Simulation summary

* amorphous InGaZnO4, Zn atom (neighbours O at 2.02, 2.04, 2.06, 2.18 and 2.19 Å; nearest metal In at 3.01 Å; 2.25 Å from the defect) at interstitial H (charge +1; as a hydroxyl; nearest metals Zn at 2.2 Å, In at 2.6 Å, Ga at 2.7 Å, In at 2.8 Å and Ga at 2.9 Å): LAK on r2SCAN geometries (remark: such values missed their lab check; a learned potential made the glass) C_Q(⁶⁷Zn) -15.0 MHz, η (EFG) 0.68